Simulation summary

PBEsol run on cobalt monosilicide (space group P213), Co randomly substituted for Si, 6% Si-site defects, equivalent to 3.1 in every 100 lattice sites, spins initialized ferromagnetically finished: mean size of an atom's magnetic moment = 0.11 μB, largest size of an atom's magnetic moment = 1.69 μB